Simulation summary

DFT (PBEsol) predicts that the (010) surface of ZnSe (Pmmn) (12.3 Å film) has an electron affinity of 3.94 eV. Measurements on ZnSe (F-43m) find an electron affinity of 4.09 eV (approximate value). DFT (LDA) predicts that a neutral Sb-on-Cu antisite (site 1 of 11) in Cu11Sb3 (Pm) (28-atom cell) has a D(E) averaged from about 0.4 eV below to about 0.4 eV above EF of 0.241 states/eV per atom. hybrid DFT (HSE06) gives the Pb(Al) defect (site 4 of 4) in Al₂BP₂As (P3m1) (on 1 of 16 sublattice sites) a calculated width of the largest electronic gap close to EF of 0.704 eV and a calculated ε(lowest unoccupied) − ε(highest occupied) of 0.000 eV. r2SCAN+rVV10 predicts that the neutral S(Mo) defect in MoNbS₂Se₂ (P-6m2) (24 atoms per supercell, pure elements as reference) (remark: doubtful: it includes the strain energy of another functional's geometry) has a ΔEf of 4.81 eV. DFT (r2SCAN) gives the neutral Pt(Fe) defect (next to 8 Co) in Pt₂Co₇Fe₅ (C2/m) (periodic cell with 28 atoms) an average nearest-neighbor outward relaxation at the defect site of 0.093 Å and a largest displacement magnitude among host-lattice atoms of 0.139 Å. SevenNet-0 (machine-learned potential) gives the P(O) defect (next to 2 Pt and 1 Ti) in PtTiO₄ (I4₁md) (on 1 of 24 sublattice sites) a substitutional energy of 3.08 eV. optPBE-vdW gives B2 PdMn (Pm-3m) a D(E) averaged from about 0.4 eV below to about 0.4 eV above EF of 0.673 states/eV per atom and a largest on-site spin moment of 3.751 μB. In experiments on PdMn (CuAuI type, P4/mmm), the ordered moment is 4.4 μB (for Mn, 298 K, neutron diffraction). DFT (LDA) predicts that the As(Ge) defect in Ni₂YGeP (I4mm) (on 1 of 5 sublattice sites) (remark: doubtful: it includes the strain energy of another functional's geometry) has a substitutional energy of -0.15 eV.